DFT results

We ran r2SCAN+rVV10 on triclinic C22H10Cl4N2 (P-1, #2) (under an applied pressure of 1.5 GPa) and found that its me* is 1.48 m_e.